* Dy2O3 (dysprosium oxide) [Ia-3], interstitial lithium atom (Li_i): DD-RSH-CAM (remark: a lower state may be missing; the carriers may be the host's own; this method missed its lab check on levels) E_ZPL (hole capture, initial charge 0) 5.92 eV, Franck–Condon relaxation energy on hole trapping by the 0 charge state 1.21 eV, average phonon energy for hole capture in charge state 0 49 meV, lower bound on the Huang–Rhys factor S for hole capture in charge state 0 24.7, crossing-point barrier for nonradiative multiphonon hole capture by the center in charge state 0 4.58 eV, PL band maximum ħω_max for radiative capture of a VBM hole in charge state 0 4.71 eV
* gas-phase reaction CpH → Cp + H: a collision-limit estimate on CCSD(T)//PBE0-D3(BJ) with Lindemann falloff (remark: not checked against measurements) log k upper limit (base 10, k in s⁻¹) at 300 °C and 100 Pa N2 -14.3
* gas-phase dissociative ionization e⁻ + ScH(OMe)2 → Sc(OMe)2⁺ + H + 2 e⁻: CCSD(T)//ωB97X-D3(BJ) (remark: not checked against measurements) thermochemical reaction threshold ΔE(0 K) 8.85 eV
* anatase TiO2 [I41/amd], Au on Ti's site: r2SCAN meta-GGA nearest-neighbor Au-O distance (charge state -3) 1.97 angstrom, Au displacement from the ideal lattice site, charge state -3 1.13 angstrom
* bond scission of adsorbed CHCHCHCHCH that gives CHCHCHCCH* and H* on copper (111): harmonic transition-state theory on RPBE//rev-vdW-DF2 (remark: the barrier may be too low, as DFT didn't follow the whole path) base-10 logarithm of the forward reaction rate constant in s⁻¹ at 200 °C 2.6, base-10 logarithm of the forward reaction rate constant in s⁻¹ at 300 °C 4.5, base-10 logarithm of the forward reaction rate constant in s⁻¹ at 400 °C 5.9, log10(k_rev/s⁻¹) at 300 °C, per site at unit coverages 5.8
* InMe2(OiPr) adsorbed on α-cristobalite SiO2(101) with 4.9 single silanols per nm², coverage 0.61 per nm², reacted: InC5H14O (with H from the surface, on O): ωB97M-V//r2SCAN+rVV10 (remark: the same calculation in r2SCAN+rVV10 missed its lab check; counts from the monomer, though the vapour can be largely dimers; other products may be lower) adsorption energy with surface reaction, referenced to the gas-phase molecule (exothermic negative) -1.98 eV
* SiO2 with incorporated nitrogen on Si(001), Si dangling bond (backed by three Si, a model of the Pb1 centre) with added H near the interface, at a depth of 0.6 Å in the Si from interface 2: HISS (remark: one site in one model; a lower structure may be missing; the same calculation in HSE06 missed its lab check) dissociation energy for release of a free H atom, defect charge q = 0 in both initial and final states 3.56 eV, binding energy referenced to a single H atom in vacuum (p-type limit with E_F at the Si VBM, positive for exothermic binding) 3.56 eV, binding energy E_b with respect to a free H atom (E_F at Si mid-gap, E_b > 0 if bound) 3.56 eV, H detachment energy to a free atom (electron chemical potential at the Si conduction band bottom, positive if bound) 3.39 eV
* the reaction C2H2* + O* → CHC* + OH* on Mo(111): harmonic transition-state theory on rev-vdW-DF2 (remark: this method missed its lab check on barriers) log10 of the site-normalized forward rate constant in s⁻¹ at unit coverages, 200 °C 1.0, log10 of the site-normalized forward rate constant in s⁻¹ at unit coverages, 300 °C 3.1, log10 of the site-normalized forward rate constant in s⁻¹ at unit coverages, 400 °C 4.6, log10(k_rev/s⁻¹) at 300 °C, per site at unit coverages 5.4
* monoclinic HfO2 [P2_1/c], calcium incorporated on the hafnium sublattice (Ca_Hf): DD-RSH-CAM nearest-neighbor Ca-O distance (charge state -2) 2.19 angstrom, Ca displacement from the ideal lattice site, charge state -2 0.05 angstrom
* GaN, layered hexagonal, buckling suppressed by constraint, Sc dopant on 25% of cation sites, film constrained in plane to the (0001) net of the wurtzite phase, equibiaxial strain -1%, alloy modeled by one Ga36Sc12N48 SQS: DFT (PBEsol) (remark: not checked against measurements) unit-cell edge length a 3.236 angstrom, cell parameter c 4.989 angstrom
* reaction TeH(NCO)(g) → TeH(g) + NCO(g): r2SCAN-D4//ωB97X-D3(BJ) (remark: not checked against measurements) bond dissociation energy (BDE) at 0 K 2.31 eV
* hydroxyl-terminated α-Al2O3(0001), 15.3 bridging OH per nm², reaction OH* + EtSH → SEt* + H2O (surface group's replacement), 1.37 nm² surface cell: r2SCAN+rVV10 (remark: not checked against measurements; the product isn't quite the equation's) energy change on going from the separated reactants to the separated products 2.53 eV, reaction energy from separated reactants to adsorbed products, before desorption 1.53 eV, ΔE_des of the gaseous product 1.00 eV